Calculated properties

DFT (PBEsol) run on BiSnCuCo [P3m1] finished: elastic constant C13 = 74.66 GPa, elastic constant C33 = 162.3 GPa, elastic constant C44 = 58.03 GPa, Poisson's ratio (Hill average) = 0.308, longitudinal speed of sound in a polycrystal = 4.009 km/s, transverse speed of sound in a polycrystal = 2.113 km/s
DFT (r2SCAN) run on PdCo2Fe2 [I4/mmm] finished: elastic constant C13 = 158.6 GPa, elastic constant C33 = 242.7 GPa, elastic constant C44 = 129.2 GPa, largest spin moment on one atom = 2.916 μB, Poisson's ratio (Hill average) = 0.297, longitudinal speed of sound in a polycrystal = 5.765 km/s
DFT (PBEsol) run on VRb2Cl4Br2 [I4/mmm] finished: elastic constant C13 = 10.22 GPa, elastic constant C33 = 17.64 GPa, elastic constant C44 = 8.69 GPa, largest spin moment on one atom = 0.979 μB, Poisson's ratio (Hill average) = 0.294, longitudinal speed of sound in a polycrystal = 2.513 km/s
DFT (PBEsol) run on AlCrTi4C2 [P-6m2] finished: elastic constant C13 = 67.87 GPa, elastic constant C33 = 259.6 GPa, elastic constant C44 = 72.16 GPa, largest spin moment on one atom = 2.223 μB, Poisson's ratio (Hill average) = 0.235, longitudinal speed of sound in a polycrystal = 7.614 km/s
DFT (PBEsol) run on AlB2N2P [I-4m2] finished: elastic constant C13 = 136.1 GPa, elastic constant C33 = 396.3 GPa, elastic constant C44 = 197.8 GPa, Poisson's ratio (Hill average) = 0.195, Vickers hardness (empirical estimate) = 24.97 GPa
DFT (PBEsol) run on AlNiSc2 [P4/mmm] finished: elastic constant C13 = 82.29 GPa, elastic constant C33 = 102.7 GPa, elastic constant C44 = 63.43 GPa, Poisson's ratio (Hill average) = 0.303, longitudinal speed of sound in a polycrystal = 5.976 km/s, transverse speed of sound in a polycrystal = 3.179 km/s
DFT (PBEsol) run on ordered TiIn0.5Al0.5 [P4/mmm] finished: elastic constant C13 = 75.60 GPa, elastic constant C33 = 183.1 GPa, elastic constant C44 = 93.54 GPa, Poisson's ratio (Hill average) = 0.257, longitudinal speed of sound in a polycrystal = 5.923 km/s, transverse speed of sound in a polycrystal = 3.387 km/s
DFT (PBEsol) run on PdTiZr [I4mm] finished: elastic constant C13 = 128.7 GPa, elastic constant C33 = 159.4 GPa, elastic constant C44 = 74.69 GPa, Poisson's ratio (Hill average) = 0.344, longitudinal speed of sound in a polycrystal = 5.192 km/s, transverse speed of sound in a polycrystal = 2.535 km/s
DFT (PBEsol) run on Al2CuAgSe4 [I-42m] finished: elastic constant C13 = 57.89 GPa, elastic constant C33 = 87.40 GPa, elastic constant C44 = 29.08 GPa, Poisson's ratio (Hill average) = 0.352, longitudinal speed of sound in a polycrystal = 4.442 km/s, transverse speed of sound in a polycrystal = 2.120 km/s
DFT (PBEsol) run on NbHfAlO6 [P42nm] finished: elastic constant C13 = 144.9 GPa, elastic constant C33 = 475.8 GPa, elastic constant C44 = 110.9 GPa, Poisson's ratio (Hill average) = 0.282, longitudinal speed of sound in a polycrystal = 7.449 km/s, transverse speed of sound in a polycrystal = 4.101 km/s
DFT (PBEsol) run on Cr2ScYO8 [I-4m2] finished: elastic constant C13 = 101.2 GPa, elastic constant C33 = 310.3 GPa, elastic constant C44 = 48.41 GPa, largest spin moment on one atom = 0.779 μB, Poisson's ratio (Hill average) = 0.346, longitudinal speed of sound in a polycrystal = 7.122 km/s
BEEF-vdW run on AlIrSc2 [P4/mmm] finished: elastic constant C13 = 87.86 GPa, elastic constant C33 = 130.5 GPa, elastic constant C44 = 81.14 GPa, Poisson's ratio (Hill average) = 0.361
DFT (PBEsol) run on ordered MgS0.2Te0.8 [I-4m2] finished: elastic constant C13 = 34.61 GPa, elastic constant C33 = 42.66 GPa, elastic constant C44 = 17.03 GPa, Poisson's ratio (Hill average) = 0.359, longitudinal speed of sound in a polycrystal = 3.936 km/s, transverse speed of sound in a polycrystal = 1.843 km/s
DFT (PBEsol) run on CoRh4 [I4/m] finished: elastic constant C13 = 199.2 GPa, elastic constant C33 = 409.7 GPa, elastic constant C44 = 194.8 GPa, largest spin moment on one atom = 1.573 μB, Poisson's ratio (Hill average) = 0.261, longitudinal speed of sound in a polycrystal = 6.292 km/s
DFT (PBEsol) run on SrLa2S2F4 [I4/mmm] finished: elastic constant C13 = 65.73 GPa, elastic constant C33 = 141.2 GPa, elastic constant C44 = 47.42 GPa, Poisson's ratio (Hill average) = 0.284, longitudinal speed of sound in a polycrystal = 5.406 km/s, transverse speed of sound in a polycrystal = 2.970 km/s
DFT (PBEsol) run on AgAuSc [I4mm] finished: elastic constant C13 = 86.31 GPa, elastic constant C33 = 217.5 GPa, elastic constant C44 = 59.65 GPa, Poisson's ratio (Hill average) = 0.325
DFT (PBEsol) run on Cu2Ta [P6/mmm] finished: elastic constant C13 = 106.8 GPa, elastic constant C33 = 391.4 GPa, elastic constant C44 = 57.89 GPa, Poisson's ratio (Hill average) = 0.301, longitudinal speed of sound in a polycrystal = 4.974 km/s, transverse speed of sound in a polycrystal = 2.654 km/s
rVV10 run on ordered Hf0.75Ti0.25S2 [R-3m] finished: elastic constant C13 = 12.09 GPa, elastic constant C33 = 40.06 GPa, elastic constant C44 = 3.47 GPa, Poisson's ratio (Hill average) = 0.295
rVV10 run on Zr3S5Te [P31m] finished: elastic constant C13 = 9.34 GPa, elastic constant C33 = 34.52 GPa, elastic constant C44 = 8.36 GPa, Poisson's ratio (Hill average) = 0.237
DFT (PBEsol) run on NiCoScGe2 [I-4m2] finished: elastic constant C13 = 121.5 GPa, elastic constant C33 = 238.2 GPa, elastic constant C44 = 64.97 GPa, largest spin moment on one atom = 0.589 μB, Poisson's ratio (Hill average) = 0.323, longitudinal speed of sound in a polycrystal = 5.497 km/s
DFT (PBEsol) run on SrRuNiO6 [P312] finished: elastic constant C13 = 65.84 GPa, elastic constant C33 = 112.8 GPa, elastic constant C44 = 33.26 GPa, largest spin moment on one atom = 0.929 μB, Poisson's ratio (Hill average) = 0.368, longitudinal speed of sound in a polycrystal = 5.398 km/s
DFT (PBEsol) run on Co4Cu3 [R-3m] finished: elastic constant C13 = 109.0 GPa, elastic constant C33 = 368.1 GPa, elastic constant C44 = 71.67 GPa, largest spin moment on one atom = 1.644 μB, Poisson's ratio (Hill average) = 0.306, longitudinal speed of sound in a polycrystal = 5.884 km/s
DFT (PBEsol) run on Ca4NiO6 [R-3c] finished: elastic constant C13 = 70.00 GPa, elastic constant C33 = 255.1 GPa, elastic constant C44 = 68.16 GPa, Poisson's ratio (Hill average) = 0.266
DFT (PBEsol) run on BiAgNi6 [P4/mmm] finished: elastic constant C13 = 144.4 GPa, elastic constant C33 = 231.8 GPa, elastic constant C44 = 81.74 GPa, highest zone-centre vibration of the computed cell = 249.9 cm⁻¹, largest spin moment on one atom = 0.221 μB, Poisson's ratio (Hill average) = 0.346